Calculated properties

We ran r²SCAN on the neutral V$_\text{Ir}$ defect in potassium hexabromoiridate [Fm$\bar{3}$m, #225] (36-atom cell, from the pure elements) and found that its energy of formation is 5.12 eV.
We ran GGA-PBEsol on the neutral V$_\text{Ni}$ defect in YNiCu [Pmma, #51] (24-atom cell, from the pure elements) and found that its energy of formation is 0.94 eV.
We ran GGA-PBEsol on the neutral Ni$_\text{Y}$ defect in Y$_3$IrNi$_2$Al$_3$ [P31m, #157] (27-atom cell, from the pure elements) and found that its energy of formation is 2.20 eV.
When the neutral V$_\text{Pt}$ defect (site 1 of 3) in La$_2$ScPt$_4$Al$_3$ [P$\bar{4}$m2, #115] (30-atom cell, from the pure elements) is calculated with r²SCAN, the energy of formation is 2.22 eV.
When the neutral Bi$_\text{i}$ defect in Ge$_2$BiGaTe$_5$ [R3m, #160] (36-atom cell, from the pure elements) is calculated with vdW-DF-cx (remark: doubtful: it includes the strain energy of another functional's geometry), the energy of formation is 0.15 eV.
We ran r²SCAN on a neutral Fe vacancy (site 2 of 4) in Hf3MoFe8 [Cm] (36-atom cell, from the pure elements) (remark: doubtful) and found that its energy of formation is 3.15 eV.
We ran GGA-PBEsol on the neutral V$_\text{Al}$ defect (site 3 of 4) in NbMoCoAl$_9$ [P312, #149] (36-atom cell, from the pure elements) and found that its energy of formation is 1.66 eV.
When the neutral Bi$_\text{Sc}$ defect in Sc$_2$WBiO$_8$ [Cmmm, #65] (24-atom cell, from the pure elements) is calculated with HSE (remark: doubtful: it includes the strain energy of another functional's geometry), the energy of formation is 7.01 eV.
When the neutral V$_\text{Pt}$ defect in Rh$_6$PtGa [C2/m, #12] (32-atom cell, from the pure elements) is calculated with PET-MAD-S 1.6 (machine-learned potential), the energy of formation is 2.08 eV.
We ran r²SCAN on the neutral V$_\text{Rh}$ defect in Ru$_3$RhAl$_4$ [I4/mmm, #139] (40-atom cell, from the pure elements) and found that its energy of formation is 2.90 eV.
When the neutral N$_\text{i}$ defect in cubic gallium mononitride (32-atom cell, Ga-rich) is calculated with LDA (remark: doubtful: it includes the strain energy of another functional's geometry), the energy of formation is 6.26 eV.
We ran r²SCAN on the neutral V$_\text{Si}$ defect (next to 6 Hf and 3 Pd) in HfPdSi [P2$_1$/m, #11] (36-atom cell, from the pure elements) and found that its energy of formation is 3.61 eV.